Simulation summary

LDA run on HgZn2Se3 (Immm) finished: density of states N(E) averaged over approximately E_F ± 0.2 eV = 0.335 states/eV per atom
GFN1-xTB (tight binding) run on willemite-II Si3N4 (I-43d), +1.2% uniaxial strain along [111] finished: average electron effective mass = 0.77 m0 [experimental value: Si3N4 (amorphous): electron mass = 0.5 m_e (film, approximate value)]
PBEsol run on monoclinic InCu2ScO4 (C2/m), -4.5% (010) biaxial strain finished: calculated electronic band gap = 1.4 eV
PBE run on HfZrTi2O8 (I-4), +1.2% biaxial strain in the (001) plane finished: V/N = 11 Å^3/atom
PBE run on monoclinic Nb3TaTi2N6 (Cm), -1.2% (100) biaxial strain (remark: doubtful: the average over energy may be far from the value at the Fermi level itself, and can even change the other way) finished: density of states N(E) averaged over approximately E_F ± 0.4 eV = 0.434 states/eV per atom
PBE run on orthorhombic CoMnB2 (Pmn21), uniaxial [001] strain of +2.4% finished: density of states N(E) averaged over approximately E_F ± 0.2 eV = 0.507 states/eV per atom, spin polarization near the Fermi level = -49.05 %, largest local magnetic moment (spin contribution) = 1.826 Bohr magnetons, strain energy = 4.967 meV atom⁻¹, stress along the uniaxial loading direction (positive for tension) = 8.229 GPa
PBE run on orthorhombic Ga2CdSb2 (Cmmm), with the lattice vectors of CdGa2Bi2 finished: density of states N(E) averaged over approximately E_F ± 0.2 eV = 0.483 states/eV per atom
PET-OMat-S (machine-learned potential) run on VMo3P4 (Pmm2) finished: heat of formation = -0.7 eV/atom